Computed values

| Compound | Symmetry | System | Method | Remark | Formation energy ΔEf with the Fermi level at the center of the bandgap [eV] | q minimizing the formation energy E_f(q) at EF = Eg/2 above the VBM [e] |
|---|---|---|---|---|---|---|
| cubic AlGa₃P₄ | P4̄3m, cubic | Na interstitial (Naᵢ), ordered alloy, chemical potentials referenced to the elemental phases | rev-vdW-DF2 with HSE06 band edges | a lower state may be missing; not checked against measurements | 1.35 | 1 |